Relaxed structures from a DFT study of Mg on Si's site at the perfect 60° dislocation in Si (Fd-3m)

They can include metastable forms and reference structures, such as a clean host or a free molecule. Learned potentials proposed many of the starting structures, and made any amorphous part.

The defect in the dipole's cell (MgSi575, charge -1, net moment 1 μB), relaxed in r2SCAN:
576
Lattice="18.2425 -18.9558 -1.0481 21.6862 18.9558 0.6063 0 0 15.3992" pbc="T T T"
Si 17.627 -2.763 -0.058
Si 23.832 -0.419 -0.135
Si 25.963 0.439 -0.089
Si 19.817 -16.202 -0.01
Si 15.4 -15.429 0
Si 22.1 -15.397 0.01
Si 20.042 -6.727 0.049
Si 15.476 -3.599 0.003
Si 22.102 -3.569 -0.023
Si 24.311 -2.759 -0.004
Si 15.62 -13.085 0.106
Si 22.271 -13.033 0.062
Si 17.831 -12.255 0.069
Si 24.544 -12.271 0.109
Si 17.88 -9.896 0.093
Si 24.59 -9.881 0.109
Si 20.093 -9.09 0.075
Si 13.493 -6.836 0.134
Si 26.84 -6.665 0.132
Si 15.636 -5.953 0.079
Si 22.254 -5.933 0.054
Si 29.097 -3.268 0.134
Si 11.29 -3.178 0.137
Si 13.531 -9.156 0.159
Si 26.844 -9.083 0.172
Si 29.079 -5.755 0.208
Si 11.331 -9.89 0.323
Si 31.517 -2.609 0.341
Si 10.888 -0.929 0.326
Si 9.119 -6.145 0.468
Si 38.791 -0.432 0.498
Si 32.263 -0.294 0.461
Si 34.517 0.408 0.512
Si 6.904 -6.789 0.588
Si 9.134 -3.857 0.579
Si 34.826 2.757 0.625
Si 4.975 -2.737 0.747
Si 30.718 3.828 0.837
Si 33.009 6.758 0.855
Si 5.423 -0.403 0.96
Si 7.7 0.316 1.032
Si 1.135 0.414 0.961
Si 30.795 6.114 0.974
Si 8.399 2.623 1.131
Si 28.59 9.858 1.117
Si 28.606 3.076 1.32
Si 10.847 3.29 1.346
Si 10.844 5.743 1.301
Si 26.457 6.767 1.3
Si 13.086 9.057 1.324
Si 26.402 9.097 1.288
Si 24.293 13.069 1.341
Si 29.075 0.817 1.366
Si 17.684 5.909 1.445
Si 24.299 5.926 1.415
Si 13.098 6.632 1.369
Si 19.896 6.705 1.444
Si 19.837 9.068 1.407
Si 15.341 9.859 1.381
Si 22.047 9.876 1.38
Si 22.088 12.235 1.393
Si 15.382 12.254 1.374
Si 17.654 13.017 1.412
Si 24.443 15.422 1.41
Si 15.637 2.724 1.505
Si 17.849 3.544 1.529
Si 17.822 15.384 1.454
Si 20.103 16.184 1.467
Si 22.288 2.736 1.589
Si 24.422 3.575 1.557
Si 13.977 -0.458 1.676
Si 20.535 -0.421 1.749
Si 16.119 0.386 1.673
Si 22.709 0.395 1.77
Si 16.476 -16.236 1.909
Si 18.726 -15.399 1.91
Si 18.752 -3.572 1.884
Si 14.374 -2.809 1.923
Si 20.936 -2.768 1.879
Si 27.158 -0.316 1.883
Si 18.922 -13.042 1.983
Si 14.574 -12.265 2.046
Si 21.162 -12.239 1.986
Si 21.214 -9.872 2
Si 16.791 -9.1 2.026
Si 23.452 -9.085 2.022
Si 16.732 -6.747 2.006
Si 23.415 -6.707 1.991
Si 18.917 -5.932 1.966
Si 25.65 -5.897 2.031
Si 12.359 -3.905 2.04
Si 25.543 -3.515 1.953
Si 27.78 -2.623 2.02
Si 14.607 -9.928 2.08
Si 27.974 -9.925 2.116
Si 30.223 -6.628 2.142
Si 12.43 -6.189 2.112
Si 32.509 -5.879 2.243
Si 10.231 -9.164 2.287
Si 32.637 -3.488 2.266
Si 34.981 -2.761 2.339
Si 31.23 0.684 2.339
Si 10.223 -6.863 2.353
Si 35.515 -0.433 2.429
Si 37.771 0.376 2.442
Si 5.857 -5.959 2.536
Si 8.116 -2.947 2.539
Si 5.926 -3.63 2.637
Si 33.948 3.614 2.631
Si 31.748 2.941 2.689
Si 34.055 5.943 2.747
Si 10.841 -0.893 2.773
Si 2.18 -0.396 2.887
Si 4.464 0.415 2.927
Si 8.561 -0.664 2.952
Si 4.947 2.749 2.984
Si 29.708 6.825 2.95
Si 29.692 9.129 3.015
Si 7.295 3.47 3.056
Si 7.42 5.859 3.091
Si 27.554 6.013 3.222
Si 9.709 6.598 3.201
Si 11.963 9.898 3.232
Si 25.312 9.922 3.206
Si 25.339 12.253 3.246
Si 12.16 2.626 3.329
Si 14.293 5.874 3.317
Si 23.196 6.728 3.335
Si 16.482 9.067 3.316
Si 23.136 9.081 3.3
Si 18.721 9.854 3.332
Si 18.765 12.223 3.335
Si 21.004 13.026 3.329
Si 14.414 3.493 3.399
Si 27.648 3.681 3.354
Si 21.013 5.913 3.379
Si 16.529 6.687 3.358
Si 21.176 15.386 3.382
Si 23.416 16.224 3.363
Si 12.69 0.305 3.503
Si 18.991 2.745 3.492
Si 25.55 2.792 3.483
Si 21.168 3.554 3.49
Si 17.224 -0.424 3.643
Si 19.387 0.398 3.647
Si 23.897 -0.405 3.729
Si 19.802 -16.195 3.832
Si 22.107 -3.561 3.825
Si 17.633 -2.768 3.8
Si 24.322 -2.75 3.849
Si 26.048 0.48 3.771
Si 15.476 -15.436 3.869
Si 22.088 -15.388 3.854
Si 15.634 -13.081 3.949
Si 22.269 -13.026 3.91
Si 17.842 -12.253 3.92
Si 17.888 -9.893 3.943
Si 20.099 -9.086 3.924
Si 20.046 -6.722 3.896
Si 15.638 -5.956 3.936
Si 22.259 -5.927 3.902
Si 15.486 -3.601 3.85
Si 11.216 -2.995 3.85
Si 24.542 -12.264 3.956
Si 24.591 -9.874 3.957
Si 13.543 -9.181 4.038
Si 26.848 -9.079 4.021
Si 13.509 -6.87 4.039
Si 26.839 -6.655 3.979
Si 29.091 -5.771 4.043
Si 29.083 -3.322 3.992
Si 11.337 -9.903 4.177
Si 31.515 -2.655 4.189
Si 32.119 -0.332 4.245
Si 9.131 -6.091 4.306
Si 34.441 0.396 4.332
Si 6.916 -6.748 4.43
Si 9.128 -3.792 4.403
Si 38.807 -0.434 4.356
Si 34.942 2.727 4.513
Si 4.998 -2.738 4.609
Si 30.801 3.787 4.695
Si 33.019 6.744 4.71
Si 5.521 -0.413 4.849
Si 1.125 0.421 4.807
Si 30.806 6.085 4.83
Si 7.868 0.295 4.968
Si 8.429 2.63 4.99
Si 28.597 9.899 4.962
Si 26.432 6.853 5.107
Si 26.395 9.165 5.113
Si 10.859 3.298 5.203
Si 10.85 5.747 5.155
Si 13.102 6.632 5.221
Si 13.089 9.054 5.175
Si 15.342 9.857 5.231
Si 22.05 9.876 5.235
Si 15.385 12.25 5.223
Si 22.09 12.237 5.247
Si 24.3 13.062 5.198
Si 28.734 2.97 5.299
Si 17.685 5.907 5.302
Si 24.303 5.945 5.259
Si 19.9 6.703 5.304
Si 19.839 9.068 5.262
Si 17.657 13.012 5.262
Si 17.828 15.377 5.305
Si 24.458 15.42 5.271
Si 20.105 16.184 5.316
Si 15.631 2.728 5.368
Si 22.313 2.752 5.425
Si 17.853 3.541 5.406
Si 24.455 3.593 5.392
Si 13.847 -0.498 5.501
Si 16.017 0.379 5.512
Si 20.548 -0.415 5.587
Si 22.708 0.407 5.596
Si 18.762 -3.57 5.738
Si 20.945 -2.762 5.729
Si 27.244 -0.327 5.729
Si 16.512 -16.239 5.787
Si 18.75 -15.402 5.779
Si 18.927 -13.042 5.839
Si 21.165 -12.238 5.84
Si 23.415 -6.705 5.841
Si 18.929 -5.929 5.818
Si 12.289 -3.73 5.805
Si 25.541 -3.512 5.808
Si 14.378 -2.807 5.762
Si 14.604 -12.274 5.901
Si 14.632 -9.948 5.939
Si 21.216 -9.87 5.852
Si 16.803 -9.094 5.877
Si 23.455 -9.084 5.874
Si 16.746 -6.739 5.856
Si 12.386 -6.056 5.928
Si 25.651 -5.894 5.884
Si 27.79 -2.647 5.873
Si 27.974 -9.919 5.967
Si 30.227 -6.621 5.996
Si 10.242 -9.134 6.124
Si 32.515 -5.882 6.095
Si 32.641 -3.495 6.122
Si 10.219 -6.832 6.192
Si 34.983 -2.766 6.185
Si 31.387 0.645 6.227
Si 35.487 -0.434 6.25
Si 37.761 0.379 6.282
Si 5.872 -5.94 6.389
Si 8.178 -2.941 6.412
Si 29.105 0.882 6.401
Si 5.97 -3.611 6.5
Si 31.854 2.934 6.528
Si 34.033 3.624 6.482
Si 34.085 5.951 6.599
Si 2.159 -0.392 6.721
Si 4.423 0.425 6.739
Si 4.939 2.754 6.824
Si 29.719 6.865 6.78
Si 8.763 -0.716 6.909
Si 7.29 3.485 6.895
Si 7.417 5.869 6.936
Si 29.703 9.164 6.852
Si 27.517 6.186 7.033
Si 9.707 6.604 7.05
Si 27.592 3.906 7.086
Si 11.962 9.902 7.08
Si 25.33 9.916 7.075
Si 25.356 12.254 7.105
Si 12.156 2.596 7.187
Si 14.288 5.867 7.17
Si 21.037 5.914 7.237
Si 16.523 6.686 7.21
Si 23.22 6.73 7.194
Si 16.479 9.066 7.168
Si 23.149 9.085 7.156
Si 18.717 9.855 7.184
Si 18.762 12.223 7.188
Si 20.999 13.026 7.18
Si 21.168 15.386 7.233
Si 23.402 16.226 7.206
Si 25.595 2.801 7.312
Si 14.4 3.483 7.254
Si 12.754 0.282 7.429
Si 19.051 2.755 7.358
Si 21.255 3.558 7.369
Si 17.23 -0.412 7.463
Si 19.41 0.404 7.486
Si 17.63 -2.755 7.643
Si 23.838 -0.399 7.555
Si 25.978 0.447 7.564
Si 19.817 -16.201 7.698
Si 15.487 -15.438 7.741
Si 22.1 -15.396 7.714
Si 15.479 -3.59 7.705
Si 22.11 -3.556 7.676
Si 24.321 -2.738 7.699
Si 15.64 -13.086 7.814
Si 22.273 -13.03 7.764
Si 17.845 -12.25 7.775
Si 24.546 -12.267 7.81
Si 17.889 -9.89 7.797
Si 24.594 -9.873 7.81
Si 20.1 -9.083 7.778
Si 13.501 -6.824 7.833
Si 20.049 -6.719 7.75
Si 26.843 -6.649 7.831
Si 15.643 -5.944 7.78
Si 22.261 -5.922 7.754
Si 29.098 -3.309 7.85
Si 11.294 -3.17 7.837
Si 13.546 -9.142 7.856
Si 26.85 -9.075 7.873
Si 29.095 -5.763 7.898
Si 11.347 -9.867 8.018
Si 31.538 -2.645 8.046
Si 10.887 -0.922 8.027
Si 32.24 -0.341 8.143
Si 9.125 -6.129 8.167
Si 38.794 -0.431 8.211
Si 34.512 0.387 8.207
Si 6.906 -6.756 8.284
Si 9.137 -3.845 8.278
Si 4.974 -2.737 8.446
Si 34.955 2.724 8.386
Si 30.849 3.855 8.454
Si 33.037 6.783 8.543
Si 5.422 -0.403 8.66
Si 7.698 0.316 8.731
Si 1.136 0.414 8.668
Si 30.826 6.142 8.658
Si 29.063 0.939 8.849
Si 8.393 2.623 8.828
Si 28.596 9.899 8.808
Si 28.708 3.204 8.958
Si 10.84 3.291 9.044
Si 10.842 5.743 9
Si 26.461 6.837 9.014
Si 13.086 9.057 9.025
Si 26.407 9.153 8.997
Si 24.295 13.068 9.043
Si 17.688 5.912 9.148
Si 24.332 5.94 9.123
Si 13.095 6.632 9.069
Si 19.901 6.708 9.149
Si 19.839 9.071 9.109
Si 15.341 9.858 9.084
Si 22.049 9.878 9.083
Si 22.088 12.238 9.095
Si 15.384 12.252 9.081
Si 17.655 13.015 9.116
Si 24.443 15.421 9.111
Si 15.638 2.727 9.21
Si 17.851 3.547 9.239
Si 17.822 15.382 9.163
Si 20.103 16.186 9.172
Si 22.445 2.768 9.324
Si 24.64 3.605 9.304
Si 13.979 -0.451 9.379
Si 16.119 0.391 9.377
Si 20.569 -0.398 9.455
Si 27.221 -0.28 9.502
Si 22.757 0.415 9.481
Si 18.747 -15.399 9.636
Si 18.762 -3.559 9.584
Si 14.379 -2.8 9.624
Si 20.948 -2.75 9.578
Si 16.507 -16.242 9.657
Si 18.929 -13.039 9.691
Si 14.581 -12.259 9.745
Si 21.167 -12.233 9.69
Si 21.22 -9.866 9.702
Si 16.795 -9.094 9.727
Si 23.458 -9.076 9.724
Si 16.738 -6.74 9.706
Si 23.423 -6.694 9.691
Si 18.924 -5.921 9.667
Si 25.659 -5.879 9.734
Si 12.365 -3.893 9.741
Si 25.554 -3.49 9.655
Si 27.796 -2.604 9.714
Si 14.61 -9.923 9.78
Si 27.973 -9.924 9.817
Si 12.441 -6.173 9.811
Si 30.223 -6.621 9.852
Si 10.253 -9.128 9.979
Si 32.51 -5.88 9.953
Si 32.627 -3.491 9.99
Si 34.973 -2.764 10.047
Si 31.182 0.71 9.953
Si 10.236 -6.834 10.053
Si 35.489 -0.435 10.141
Si 5.857 -5.953 10.241
Si 8.116 -2.944 10.241
Si 37.758 0.377 10.152
Si 5.926 -3.625 10.339
Si 31.768 2.945 10.33
Si 33.971 3.623 10.322
Si 34.059 5.949 10.438
Si 10.84 -0.891 10.473
Si 2.183 -0.397 10.591
Si 4.466 0.413 10.63
Si 29.745 6.922 10.619
Si 8.56 -0.662 10.652
Si 4.949 2.748 10.686
Si 29.712 9.206 10.704
Si 7.295 3.47 10.756
Si 7.42 5.859 10.791
Si 27.601 6.125 10.922
Si 9.708 6.598 10.901
Si 11.96 9.901 10.931
Si 25.315 9.93 10.926
Si 12.153 2.626 11.026
Si 14.29 5.875 11.016
Si 23.21 6.726 11.039
Si 16.481 9.068 11.019
Si 23.141 9.081 11
Si 18.719 9.855 11.033
Si 18.765 12.223 11.039
Si 25.34 12.26 10.955
Si 21.003 13.027 11.031
Si 14.404 3.493 11.095
Si 28.08 3.855 11.09
Si 21.026 5.914 11.08
Si 16.525 6.689 11.058
Si 21.176 15.386 11.085
Si 23.417 16.222 11.065
Si 12.687 0.306 11.204
Si 19.024 2.748 11.181
Si 21.216 3.557 11.177
Si 17.232 -0.423 11.342
Si 19.399 0.4 11.346
Si 25.898 2.875 11.28
Si 23.98 -0.355 11.431
Si 19.818 -16.198 11.547
Si 15.485 -3.604 11.55
Si 22.123 -3.534 11.521
Si 17.634 -2.768 11.5
Si 24.343 -2.719 11.549
Si 26.172 0.527 11.452
Si 15.44 -15.432 11.587
Si 22.098 -15.389 11.562
Si 22.272 -13.026 11.613
Si 17.838 -12.251 11.622
Si 17.888 -9.889 11.644
Si 20.101 -9.078 11.625
Si 20.055 -6.71 11.595
Si 15.632 -5.963 11.636
Si 22.271 -5.908 11.601
Si 11.215 -2.993 11.552
Si 15.626 -13.08 11.653
Si 24.544 -12.264 11.656
Si 24.592 -9.874 11.657
Si 13.523 -9.197 11.736
Si 26.847 -9.078 11.721
Si 13.501 -6.881 11.738
Si 26.836 -6.655 11.682
Si 29.072 -3.313 11.694
Si 29.082 -5.764 11.752
Si 11.31 -9.923 11.871
Si 31.486 -2.63 11.897
Si 32.031 -0.288 11.928
Si 9.132 -6.088 12.009
Si 34.378 0.413 12.023
Si 6.916 -6.743 12.136
Si 9.128 -3.79 12.106
Si 38.802 -0.437 12.059
Si 30.464 3.794 12.106
Si 34.884 2.738 12.233
Si 5 -2.74 12.313
Si 32.986 6.714 12.395
Si 1.123 0.42 12.508
Si 30.752 6.074 12.502
Si 5.525 -0.416 12.551
Si 7.87 0.294 12.67
Si 8.43 2.629 12.69
Si 28.6 9.905 12.668
Si 26.455 6.84 12.841
Si 26.404 9.156 12.827
Si 10.857 3.298 12.903
Si 10.849 5.747 12.855
Si 13.099 6.634 12.92
Si 13.086 9.058 12.876
Si 15.34 9.858 12.934
Si 22.049 9.876 12.932
Si 22.09 12.236 12.946
Si 15.381 12.251 12.933
Si 24.3 13.064 12.905
Si 17.683 5.905 12.996
Si 24.321 5.941 12.959
Si 19.897 6.703 12.997
Si 19.838 9.068 12.959
Si 17.654 13.012 12.965
Si 17.822 15.377 13.011
Si 24.459 15.42 12.974
Si 20.101 16.181 13.018
Si 15.625 2.724 13.053
Si 22.371 2.757 13.098
Si 17.846 3.538 13.081
Si 24.537 3.59 13.087
Si 13.845 -0.503 13.198
Si 16.014 0.375 13.207
Si 20.572 -0.409 13.279
Si 22.743 0.413 13.293
Mg 28.749 2.036 13.3
Si 18.764 -3.57 13.436
Si 20.95 -2.759 13.428
Si 16.491 -16.237 13.488
Si 18.737 -15.403 13.479
Si 18.922 -13.045 13.537
Si 21.16 -12.241 13.539
Si 23.409 -6.715 13.541
Si 18.927 -5.93 13.516
Si 12.285 -3.74 13.504
Si 25.523 -3.538 13.499
Si 14.373 -2.814 13.461
Si 27.249 -0.329 13.483
Si 14.572 -12.287 13.596
Si 14.614 -9.958 13.637
Si 21.211 -9.876 13.551
Si 16.79 -9.101 13.575
Si 23.448 -9.092 13.573
Si 16.742 -6.744 13.555
Si 12.378 -6.068 13.628
Si 25.641 -5.914 13.589
Si 27.757 -2.659 13.567
Si 27.974 -9.92 13.667
Si 30.215 -6.615 13.708
Si 10.226 -9.158 13.826
Si 32.502 -5.867 13.796
Si 32.626 -3.471 13.825
Si 10.211 -6.851 13.892
Si 34.971 -2.754 13.884
Si 35.455 -0.42 13.937
Si 31.317 0.67 13.946
Si 37.741 0.381 13.974
Si 5.873 -5.948 14.098
Si 8.177 -2.944 14.115
Si 31.499 2.995 14.135
Si 33.792 3.632 14.115
Si 5.97 -3.617 14.205
Si 34.04 5.942 14.296
Si 2.162 -0.393 14.418
Si 4.426 0.425 14.438
Si 4.949 2.753 14.527
Si 29.689 6.818 14.484
Si 8.763 -0.72 14.611
Si 7.296 3.484 14.596
Si 7.419 5.869 14.636
Si 29.689 9.127 14.551
Si 29.331 -0.227 14.655
Si 27.523 6.039 14.734
Si 9.709 6.605 14.75
Si 27.576 3.733 14.782
Si 23.145 9.082 14.849
Si 11.96 9.908 14.78
Si 25.33 9.907 14.781
Si 25.357 12.247 14.809
Si 12.157 2.593 14.884
Si 14.401 3.481 14.947
Si 14.287 5.866 14.867
Si 21.027 5.911 14.927
Si 16.522 6.683 14.906
Si 23.211 6.728 14.885
Si 16.478 9.063 14.866
Si 18.716 9.852 14.881
Si 18.762 12.22 14.887
Si 20.999 13.023 14.879
Si 21.169 15.382 14.931
Si 23.402 16.227 14.905
Si 19.025 2.747 15.023
Si 21.218 3.552 15.015
Si 12.753 0.277 15.127
Si 25.532 2.784 15.069
Si 17.227 -0.419 15.154
Si 19.406 0.398 15.171
